Task: estimate the r2SCAN result for the point defect Sb_Mg in wurtzite-stannite Cu2MgSiS4 (site fraction 1/4).
Answer: a-axis length 7.670 Å, unit cell dimension b 6.399 Å, unit cell dimension c 6.214 Å, average distance from the dopant site to its 4 nearest neighbors 2.781 Å and atomic volume change ΔΩ/Ω_0 2.289 %

Q: What does r2SCAN give for Pt2HfSi2 (space group I4/mmm)?
A: The a-axis length is 4.002 Å, the unit cell dimension c is 9.943 Å, the crystal density is 13.03 g cm⁻³, the mean distance to the closest neighbouring atom is 2.471 Å and the closest atom–atom distance is 2.231 Å.